Formula; Case; Theory; C vibrational frequency (lowest of three modes, frozen lattice) [cm-1]; Middle of three vibrational eigenfrequencies with only the C atom free to move [cm-1]; C local vibrational mode (LVM) frequency, highest of three, host frozen [cm-1]
C at a subsurface interstitial site of W(100); C in its lowest-energy position at 2.15–4.3 Å depth, 1.2 atoms nm⁻²; rev-vdW-DF2; 553; 556; 980